First-principles data

PBEsol gives B<sub>7</sub>NP<sub>6</sub> (R3) a hole effective mass m<sub>h</sub>* harmonically averaged over directions of 0.393 m_0, a Voigt–Reuss–Hill shear modulus of 175.5 GPa, a polycrystalline Young's modulus (Hill) of 400.3 GPa, a C<sub>11</sub> of 433.0 GPa and a C<sub>12</sub> of 69.37 GPa.
HSE06 gives hexagonal ZrO (P-62m) a near-Fermi-level density of states (DOS, window half-width ≈ 0.2 eV) of 0.017 states/eV per atom.
r2SCAN+rVV10 gives Ti<sub>4</sub>TaCo<sub>3</sub> (P4/mmm) a formation enthalpy of -0.21 eV atom⁻¹.
HSE06 predicts that Ti<sub>2</sub>TaAl<sub>3</sub> (Cmmm) (remark: without LO-TO splitting) has a top zone-centre optical mode of 329 cm^-1.
r2SCAN+D3(BJ)-ATM predicts that Ba2AlTaO6 (Fm-3m) has a lowest zone-center optical phonon frequency (negative if imaginary) of 142.2 cm^-1, a direction-averaged optical dielectric constant of 4.317, a zero-frequency electronic refractive index (directional average) of 2.078 and a Δn (n<sub>e</sub> − n<sub>o</sub>) of 0.000.
PBEsol predicts that Ca3Sn2PbTe6 (C2/m) (+1% biaxial strain in the (001) plane) has a lowest zone-center optical phonon frequency (negative if imaginary) of 16.52 cm^-1.
optB88-vdW predicts that Pb3Zn3Te4Se2 (P1) has an effective mass of electrons of 0.24 m_0.
LDA predicts that MgCdZn3Te5 (Imm2) has a formation enthalpy of -0.46 eV atom⁻¹.